Compound & Case & Method & Remark & Result \\
\hline
a-SiO2 (4.1 OH/nm²) & C atom (in a molecule with no bond to the surface; bonded to 3 H and O) of intact adsorbed MeOH, 0.69 nm⁻² coverage & HSE06 ΔSCF on r²SCAN+rVV10 geometries & not checked against measurements; one small patch, and a learned potential made the glass; the surface is metastable, as it has a lower form & shift in carbon 1s binding energy from that of C bonded to 3 H and O in methanol vapor -0.31 eV \\
Mo(110) with one threefold-site O atom per two top-layer Mo atoms (2×1 periodicity) & C atom (in C3H3N2; bonded to H, C and N; one of 2 alike) of reacted imidazole (split into C3H3N2 (on Mo) and H (on Mo)), 0.89 nm⁻² coverage & PBEsol ΔSCF on r²SCAN+rVV10 geometries & not checked against measurements; other products may be lower & core-level C 1s binding-energy shift (relative to C bonded to H, C and N in gaseous imidazole, 1.37 and 1.37 Å from its heavy neighbours, after adding the adsorbate-free surface's work function) -0.58 eV \\
pristine ruthenium (0001) substrate & C atom (bonded to 3 H and C; C-C 1.51 Å) of intact adsorbed Si(OEt)4, 0.99 nm⁻² coverage & r²SCAN ΔSCF on r²SCAN+rVV10 geometries & not checked against measurements; a charge-transfer final state, so the main line may lie higher & core-level C 1s binding-energy shift (relative to C bonded to 3 H and C in gaseous Si(OEt)4, after adding the adsorbate-free surface's work function) 1.42 eV; final-state (screening) part of the C 1s shift (relative to C bonded to 3 H and C in gaseous Si(OEt)4, after adding the adsorbate-free surface's work function) -1.09 eV \\